Simulation summary

H interstitial close to the Si(001)/Al2O3 interface, 0.8 Å into the Si from interface 1, the upper (001) face of Si against Al2O3, bonded to 1 O at charge +1, bonded to 1 Si at charge -1 by r²SCAN (remark: one site in one model; a metastable level in HSE06; its rebonding leaves an atom further out short of a bond; the same calculation in HSE06 missed its lab check) => 0/-1 trap level above the silicon valence band edge 0.57 eV
H interstitial near the interfaces of a HfO2/SiO2/Si(110) gate stack, 1.2 Å into the Si from interface 1, the upper (110) face of Si against SiO2, bonded to 1 O at charge +1, bonded to 1 Si at charge -1 by TASK (remark: one site in one model; its depth differs with its charge; the same calculation in HSE06 missed its lab check) => +1/-1 trap level above the silicon valence band edge 0.73 eV
B interstitial close to the Si(001)/Si4O5N2 interface, 0.5 Å into the amorphous Si4O5N2 from interface 2, bonded to 1 O + 2 Si at charge +1, bonded to 1 N + 1 O + 1 Si at charge -1 by HISS (remark: one site in one model; one charge is only metastable; its depth differs with its charge; the same calculation in HSE06 missed its lab check) => +1/0 trap level above the silicon valence band edge 1.44 eV
a Si vacancy near the interface of Si2N2O on Si(001), 3.5 Å into the Si from interface 2, at a site bonded to 4 Si by TASK (remark: one site in one model; one charge is only metastable; includes a wider rearrangement of the stack; its rebonding leaves an atom further out short of a bond; the same calculation in HSE06 missed its lab check) => +2/+1 trap level above the silicon valence band edge -0.61 eV
interstitial O near the interface of HfO2 on Si(001), 6.5 Å into the amorphous HfO2 from interface 1, the upper (001) face of Si against HfO2, bonded to 3 Hf + 1 O at charge 0, bonded to 3 Hf at charge -2 by HISS (remark: one site in one model; one charge is only metastable; includes a wider rearrangement of the stack; its depth differs with its charge; the same calculation in HSE06 missed its lab check) => 0/-2 trap level above the silicon valence band edge -0.82 eV
a Si vacancy near the interface of Si3N4 on Si(111), 7.0 Å into the Si from interface 1, at a site bonded to 4 Si by HSE06 (remark: one site in one model; this method missed its lab check) => 0/-1 trap level above the silicon valence band edge 0.82 eV, EC − Et (0/-1, Si) 0.31 eV, Et − Ev (0/-1), a-Si3N4 2.26 eV, EC − Et (0/-1, a-Si3N4) 2.18 eV
Si vacancy near the interface in a ZrO2/SiO2/Si(001) stack, 7.2 Å into the Si from interface 1, the upper (001) face of Si against SiO2, at a site bonded to 4 Si by HISS (remark: one site in one model; a nearby site is lower; a lower state of another sort isn't counted; the defect moves or rebonds away from this site; the same calculation in HSE06 missed its lab check) => 0/-1 trap level above the silicon valence band edge 0.68 eV
SiO2 on Si(001) (model 3), Si dangling bond (backed by three Si, a centre of the Pb family) with added OH near the interface, 0.9 Å into the Si from interface 1 by TASK (remark: one site in one model; one charge is only metastable; a lower structure may be missing; the passivant also bonds to other atoms; includes a wider rearrangement of the stack; its rebonding leaves an atom further out short of a bond; its depth differs with its charge; the same calculation in HSE06 missed its lab check) => +2/0 trap level above the silicon valence band edge -1.06 eV, +1/0 trap level above the silicon valence band edge -1.88 eV
Si on Hf's site near the interface of Hf0.5Zr0.5O2/SiO2 on Si(001), 0.8 Å into the amorphous SiO2 from interface 2, the first interface of SiO2 with Hf0.5Zr0.5O2, at a site bonded to 5 O by HSE06 (remark: one site in one model; one charge is only metastable; includes a wider rearrangement of the stack; not converged with the cell's size; this method missed its lab check) => 0/-1 trap level above the silicon valence band edge 2.52 eV, EC − Et (0/-1, Si) -1.40 eV, Et − Ev (0/-1), a-SiO2 6.06 eV, EC − Et (0/-1, a-SiO2) 1.41 eV, Et − Ev (0/-1), a-Hf0.5Zr0.5O2 5.63 eV, EC − Et (0/-1, a-Hf0.5Zr0.5O2) -0.32 eV